Calculated properties

(101)-oriented α-cristobalite SiO₂ with single ≡Si–OH groups at a surface concentration of 4.9 nm⁻², MoCl5 adsorbed on a full inhibitor layer of (dimethylamino)trimethylsilane (bound by SiMe3(NMe2) + H* → SiC3H9* + C2H7N; 2.5 per nm²), supercell area of 1.63 nm²
functional: r2SCAN+rVV10
nearest-neighbor distance from the molecule's Cl to inhibitor H: 2.79 Å
elevation of the precursor's Mo above the highest non-hydrogen atom of the undisturbed layer: 2.2 Å
net Bader charge on the adsorbed molecule: -0.02 e